Q: What does rev-vdW-DF2//r2SCAN+rVV10 give for benzaldehyde adsorbed on hydroxylated monoclinic ZrO2(-111), with 4.5 bridging OH per nm² (not dissociated, surface concentration 0.75E14 cm-2) (remark: not checked against measurements; a bond of the surface opens)?
A: The adsorption energy (negative if bound) is -1.15 eV.

Task: estimate the optB88-vdW//rev-vdW-DF2 result for SiH₂Cl₂ on Mo(111) (remark: the same calculation in rev-vdW-DF2 missed its lab check; some starts fell apart, so it may be short-lived).
Answer: adsorption energy (negative if bound) -1.95 eV and formation energy (against HCl(g), SiH4(g) and H2(g)) -3.60 eV

Q: What does rev-vdW-DF2//r2SCAN+rVV10 give for SiMe3(OMe) adsorbed on α-cristobalite SiO2(101) with 4.9 single silanols per nm² (not dissociated, surface concentration 0.61E14 cm-2) (remark: the same calculation in r2SCAN+rVV10 missed its lab check)?
A: The adsorption energy (negative if bound) is -0.79 eV.

Q: What does RPA@PBEsol//r2SCAN+rVV10 give for MeOH adsorbed on hydroxylated α-Al2O3(0001), with 15.3 bridging OH per nm² (not dissociated, surface concentration 0.73E14 cm-2) (remark: not checked against measurements)?
A: The adsorption energy (negative if bound) is -0.54 eV.

Q: What does RPA+rSE@PBEsol//r2SCAN+rVV10 give for SiCl₄ on the wurtzite ZnO (101̄0) surface, bare (not dissociated, surface concentration 0.75E14 cm-2) (remark: not checked against measurements; at best metastable, as a reacted form is lower in r2SCAN+rVV10)?
A: The adsorption energy (negative if bound) is -0.67 eV.

Q: What does r2SCAN+rVV10 give for HfCl₄ on anatase TiO₂(101) with a fluorinated surface of 5.2 terminal F and 5.2 bridging F per nm² (not dissociated, surface concentration 0.86E14 cm-2) (remark: not checked against measurements)?
A: The adsorption energy (negative if bound) is -0.55 eV.

Q: What does RPA@PBEsol//r2SCAN+rVV10 give for HNMe2 adsorbed on β-Si3N4(0001) with 6.0 NH2 and 6.0 NH per nm² (coverage 0.67 per nm², intact) (remark: not checked against measurements)?
A: The adsorption energy (negative if bound) is -0.27 eV.

Task: estimate the r2SCAN+rVV10//rev-vdW-DF2 result for Ru(tmm)(CO)3 adsorbed on Ru(0001) precovered with 3.1 tmm per nm² (1.59 nm² cell, tmm: trimethylenemethane) (remark: the same calculation in rev-vdW-DF2 missed its lab check on clean surfaces).
Answer: adsorption energy (negative if bound) -0.57 eV

Task: estimate the rev-vdW-DF2//r2SCAN+rVV10 result for HCl adsorption on clean Ia-3 In₂O₃(111) (not dissociated, surface concentration 0.56E14 cm-2) (remark: not checked against measurements; at best metastable, as a reacted form is lower in r2SCAN+rVV10).
Answer: adsorption energy (negative if bound) -0.31 eV

Q: What does r2SCAN+rVV10 give for octafluorocyclobutane adsorbed on bare Cu(111) (not dissociated, surface concentration 1.14E14 cm-2) (remark: this method missed its lab check)?
A: The adsorption energy (negative if bound) is -0.39 eV.

Q: What does r2SCAN+rVV10 give for SiMe3Cl adsorbed on TiN(111), with a full layer of O in the places of the next N (coverage 1.08 per nm², intact) (remark: not checked against measurements; an idealized termination)?
A: The adsorption energy (negative if bound) is -0.40 eV.

Task: estimate the ωB97M-V//r2SCAN+rVV10 result for SF₆ adsorbed on a bare InP(110) slab (not dissociated, surface concentration 0.68E14 cm-2) (remark: the same calculation in r2SCAN+rVV10 missed its lab check; at best metastable, as a reacted form is lower in r2SCAN+rVV10).
Answer: adsorption energy (negative if bound) -0.32 eV

Task: estimate the rev-vdW-DF2 result for atomic N adsorbed on bare Pt(111) (coverage 0.94 per nm²) (remark: the same calculation in r2SCAN+rVV10 missed its lab check).
Answer: adsorption energy (negative if bound) -4.93 eV and adsorption energy (against half a free N2 molecule) 0.23 eV

Q: What does HSE06-D3//r2SCAN+rVV10 give for SiMe2(NMe2)2 adsorbed on bare Cu2O(111) (not dissociated, surface concentration 0.81E14 cm-2) (remark: not checked against measurements; the surface is metastable, as it has a lower form)?
A: The adsorption energy (negative if bound) is -1.99 eV.

Task: estimate the RPA+rSE@PBEsol//r2SCAN+rVV10 result for SiH4 adsorbed on GaN(0001), with NH2 on three in four of the top Ga atoms and NH3 on the rest (coverage 0.95 per nm², intact) (remark: not checked against measurements; the slab has an unscreened polarization field).
Answer: adsorption energy (negative if bound) -0.20 eV

Q: What does r2SCAN+rVV10 give for atomic O adsorbed on bare tetragonal W2N(001), of the β-Mo2N type (adsorbate loading of 0.68 per nm²) (remark: this method missed its lab check; the surface is metastable, as it has a lower form)?
A: The adsorption energy (negative if bound) is -6.69 eV and the adsorption energy (against half a free O2 molecule) is -3.86 eV.

Task: estimate the HSE06-D3//r2SCAN+rVV10 result for Zr(NEtMe)4 adsorbed on amorphous InGaZnO4 with 6.9 OH per nm² (not dissociated, surface concentration 0.43E14 cm-2) (remark: not checked against measurements; one small patch, and a learned potential made the glass; the surface is metastable, as it has a lower form; at best metastable, as a reacted form is lower in r2SCAN+rVV10).
Answer: adsorption energy (negative if bound) -2.22 eV

Q: What does HSE06-D3//r2SCAN+rVV10 give for CoCp2 adsorbed on Si0.5Ge0.5(100)-(2×1), with one Cl on each dimer atom (not dissociated, surface concentration 0.82E14 cm-2) (remark: not checked against measurements; the program warned about an electronic state; the gap nearly closes, so it's sensitive to the cell and method; one random arrangement of the alloy)?
A: The adsorption energy (negative if bound) is -0.64 eV.

Q: What does RPBE give for F adatom on clean IrO₂(110) (adsorbate loading of 0.83 per nm²) (remark: the same calculation in r2SCAN+rVV10 missed its lab check; the thin slab distorts)?
A: The adsorption energy (negative if bound) is -3.89 eV and the adsorption energy (against half a free F2 molecule) is -2.91 eV.

Q: What does RPBE-D3//r2SCAN+rVV10 give for AlCl3 adsorbed on hydroxylated monoclinic HfO2(001), with 7.6 bridging OH per nm² (coverage 0.95 per nm², intact) (remark: not checked against measurements; counts from the monomer, though the vapour can be largely dimers; at best metastable, as a reacted form is lower in r2SCAN+rVV10)?
A: The adsorption energy (negative if bound) is -2.29 eV.

Task: estimate the r2SCAN+rVV10 result for adsorbed WF₆ on an isolated S-deficient MoS₂ monolayer, one out of every 16 upper-face S atoms being absent (not dissociated, surface concentration 0.72E14 cm-2) (remark: not checked against measurements).
Answer: adsorption energy (negative if bound) -0.33 eV

Q: What does rev-vdW-DF2 give for SiH(NMe2)3 adsorbed on bare Rh(111) (not dissociated, surface concentration 1.01E14 cm-2) (remark: the same calculation in r2SCAN+rVV10 missed its lab check; partly dissociated, with a bond stretched by over 18%; at best metastable, as a reacted form is lower in r2SCAN+rVV10)?
A: The adsorption energy (negative if bound) is -2.19 eV.

Q: What does optB88-vdW//rev-vdW-DF2 give for Al(N(CH3)2)3 adsorbed on Al-terminated θ-CuAl2(001) (remark: the same calculation in rev-vdW-DF2 missed its lab check)?
A: The adsorption energy (negative if bound) is -2.80 eV and the formation energy (against Al(s), CH4(g), NH3(g) and H2(g)) is 1.83 eV.

Q: What does r2SCAN+rVV10//rev-vdW-DF2 give for Al(CH₃)₃ adsorbed on F-precovered (16.7 nm⁻²) Al-terminated RuAl(100) (in-plane cell area 1.07 nm²) (remark: the same calculation in rev-vdW-DF2 missed its lab check on clean surfaces; the surface itself rearranges; an adsorbed state may be short-lived)?
A: The adsorption energy (negative if bound) is -0.45 eV.

Task: estimate the r2SCAN+rVV10 result for SiHCl₃/Si(100)-(2×1)-H (one H bonded to each dimer atom) (not dissociated, surface concentration 0.85E14 cm-2) (remark: not checked against measurements).
Answer: adsorption energy (negative if bound) -0.30 eV

Q: What does RPBE-D3//r2SCAN+rVV10 give for (3-aminopropyl)triethoxysilane adsorbed on bare α-MoO3(010) (not dissociated, surface concentration 0.77E14 cm-2) (remark: not checked against measurements)?
A: The adsorption energy (negative if bound) is -0.70 eV.

Q: What does RPBE-D3//r2SCAN+rVV10 give for H₂S/Ge(100)-(2×1) with SH and H on opposite ends of each dimer and every SH on the same side of the row (not dissociated, surface concentration 0.78E14 cm-2) (remark: not checked against measurements)?
A: The adsorption energy (negative if bound) is -0.28 eV.

Q: What does optB88-vdW//rev-vdW-DF2 give for SiH₂Cl₂ adsorbed on Ni-terminated δ-Ni₂Si(100) (axes b < a < c) (remark: the same calculation in rev-vdW-DF2 missed its lab check)?
A: The adsorption energy (negative if bound) is -1.72 eV and the formation energy (against HCl(g), SiH4(g) and H2(g)) is -3.37 eV.

Task: estimate the r2SCAN+rVV10 result for BF₃ on NH-terminated θ-TaN(0001), a complete NH layer occupying the next N sites (not dissociated, surface concentration 1.12E14 cm-2) (remark: not checked against measurements; an idealized termination; a bond of the surface opens).
Answer: adsorption energy (negative if bound) -0.94 eV

Task: estimate the rev-vdW-DF2 result for adsorbed SiBr₄ on the Si termination of C49-TiSi₂(021) (indexed with a < c < b) (remark: this method missed its lab check).
Answer: adsorption energy (negative if bound) -0.45 eV and formation energy (against HBr(g), SiH4(g) and H2(g)) -3.44 eV

Task: estimate the RPA+rSE@PBEsol//r2SCAN+rVV10 result for the NH₃ adsorption complex on an isolated two-dimensional WSe₂ single layer (not dissociated, surface concentration 0.66E14 cm-2) (remark: not checked against measurements).
Answer: adsorption energy (negative if bound) -0.16 eV

Q: What does r2SCAN+rVV10 give for AlCl₃ on clean Au(111) (not dissociated, surface concentration 0.86E14 cm-2) (remark: this method missed its lab check; the real surface's reconstruction is left out; counts from the monomer, though the vapour can be largely dimers)?
A: The adsorption energy (negative if bound) is -1.30 eV.